Computed values

r2SCAN run on low quartz (SiO2), N at an interstitial site, q = -1 (remark: such values missed their lab check) finished: initial-state O 1s core-level shift ΔEB with respect to the perfect crystal for the atom at 3.0 Å from the defect centre = -1.50 eV, oxygen 1s initial-state core-level shift (CLS) in binding energy with respect to the pristine crystal, for the one atom with the lower value among 2 inequivalent types 3.2 Å from the center of the defect = -0.91 eV, initial-state ΔEB(O 1s) w.r.t. perfect crystal (one atom at r = 3.2 Å from defect center, higher-valued of 2 site types at this r) = -0.81 eV, ΔEB(O 1s) relative to the perfect crystal (initial state, mean of 2 atoms 3.3 Å from the defect centre) = -0.66 eV, initial-state O 1s core-level shift ΔEB with respect to the perfect crystal for the atom at 4.1 Å from the defect centre = -2.07 eV